First-principles data

Compound, Symmetry, Theory, Remark, Formation energy from the elements [eV atom⁻¹]
Ba2TiNbS6, P-3m1, GGA-PBE, doubtful: it includes the strain energy of another functional's geometry, -1.74